DFT results

PdRh3Ni4As2P2 (No. 42) / HSE12 / electronic DOS in a window of about ±0.4 eV centered on the Fermi energy: 0.215 states/eV per atom
ordered TaSe0.75S1.25 (No. 160) / HISS+SOC / electronic DOS in a window of about ±0.4 eV centered on the Fermi energy: 0.369 states/eV per atom
BeTl2PbTe4 (No. 42), lattice fixed to that of BeTl2GeTe4 / GGA-PBEsol / electronic DOS in a window of about ±0.4 eV centered on the Fermi energy: 0.329 states/eV per atom
Fe6CoRh (P-4m2) / r²SCAN / electronic DOS in a window of about ±0.4 eV centered on the Fermi energy: 0.536 states/eV per atom / spin polarisation of the electronic states near the Fermi level: -38.24 % / largest single-site spin moment (m_max): 2.835 μB